Calculated properties

## clean (100) surface of copper, C atom (bonded to 3 H and C; one of 2 alike) of intact adsorbed iPrOH, 0.99 nm⁻² coverage
r2SCAN+rVV10 results
internuclear distance of the carbon-hydrogen bond: 1.09 angstrom
C-C bond distance: 1.51 angstrom
height h above the top non-H atom of the adsorbate-free slab: 3.7 angstrom